## alpha-ZnP2O6, neutral O vacancy, 8f (0.15, 0.26, 0.19), under oxygen-rich growth conditions
r2SCAN results
formation energy before geometry optimization: 4.71 eV
change in net magnetic moment: 0.0 μ_B